Simulation summary

We ran r2SCAN+rVV10 on Zr3MnN (Cmcm) (no spin) and found that its cell volume per atom is 16.0 Å^3/atom.
When LaPt2Ge2 (I4/mmm) is calculated with r2SCAN meta-GGA, the cell volume per atom is 19.8 Å^3/atom.
When NaSrBi (Pnma) is calculated with r2SCAN+rVV10, the cell volume per atom is 33.1 Å^3/atom.
We ran GGA-PBE on Ti4CoBi2 (I4/mcm) and found that its cell volume per atom is 19.5 Å^3/atom.